Simulation summary

formula & case & functional & remark & log10 of the forward rate constant in s⁻¹ (200 °C, per site at unit coverages) & log10 of the forward rate constant in s⁻¹ (300 °C, per site at unit coverages) & log10 of the forward rate constant in s⁻¹ (400 °C, per site at unit coverages) & log10 of the backward rate constant in s⁻¹ (300 °C, per site at unit coverages) \\
\hline
the reaction Ru(chd)(CO)3* + O* → Ru(CO)3* + cyclo[CH(O)CH2CH2CHCHCH]* on Ru(0001) & chd: 1,3-cyclohexadiene & harmonic transition-state theory on RPBE//rev-vdW-DF2 & only an estimate, as no saddle converged & -9.5 & -5.1 & -2.1 & -2.7 \\